Simulation summary

PET-OMAD-S (machine-learned potential) run on TaSi3C4 (space group R3m) (remark: doubtful: the cell is unstable against strain in DFT) finished: bulk modulus B0 = 207 GPa
HSE06 run on IrGa2 (space group P-62m) finished: ΔHf = -0.50 eV atom⁻¹
MACE-MPA-0 (machine-learned potential) run on Ag3CuAl4 (space group P4/mmm) (remark: without LO-TO splitting) finished: highest Γ-point phonon frequency = 228 cm⁻¹
GAM run on Ca2ScAg3 (space group P4/mmm) finished: average DOS within approximately ±0.4 eV of the Fermi level = 0.884 states/eV per atom
r2SCAN+rVV10 run on PbB2O3F2 (space group P31m) finished: directional harmonic mean hole mass ⟨1/mh*⟩⁻¹ = 1.658 m_e
PET-OMat-S (machine-learned potential) run on TaPtZn2 (space group P4mm) finished: ΔHf = -0.32 eV atom⁻¹
r2SCAN+D3(BJ) run on HfPt2Te6 (space group R-3) finished: lowest q = 0 optical phonon frequency ν_opt (minus sign if imaginary) = -58.64 cm⁻¹
PBEsol run on Ta3C2S (space group P63/mmc) finished: bulk modulus B0 = 275 GPa